compound  symmetry  system  theory  remark  isotropic ¹³⁹La hyperfine coupling a [MHz]  axial ¹³⁹La hyperfine coupling b (A∥ = a + 2b) [MHz]
hexagonal lanthanum oxide  P3̄m1  Cu on the La site, charge +2, spin 1, about C1 symmetry, nucleus: La with 7 O at 2.33 to 2.78 Å, 2.78 Å from the atom with the most spin, mean of 2 alike  PBEsol on HSE06 geometries  a lower, rearranged state exists; the isotropic part lacks core polarization  -5.77  -0.48